Calculated properties

At the r²SCAN shifted to the HSE06 gap level, AgMgGe2O6 in C2/c, no. 15 shows an onset of direct absorption at 10 per μm of 2.32 eV.
At the r²SCAN+U+rVV10 shifted to the HSE06 gap level, RbBiVI6 in P312 shows an onset of direct absorption at 10 per μm of 3.86 eV.
At the r²SCAN+rVV10 shifted to the HSE06 gap level, CuGa2Cl8 in P21/c shows an onset of direct absorption at 10 per μm of 4.83 eV.
At the r²SCAN+rVV10 shifted to the HSE06 gap level, sodium silver uranium selenide (Na2AgU2Se6) in C2/m, no. 12 shows an onset of direct absorption at 10 per μm of 0.82 eV.